When the NbMoN2(11-20) surface (P-6m2) (8.8 Å film) is calculated with PBE+D2 (remark: doubtful: it includes the strain energy of another functional's geometry), the surface energy is 2.35 J/m².
When Sc3AlIn2N6 (C2/m) is calculated with vdW-DF2, the volume is 12.3 Å³ per atom.